At the WC level, CaSr3Zn2 (P4mm) (on the lattice of BaSr3Zn2) shows a calculated band gap of 0.00 eV.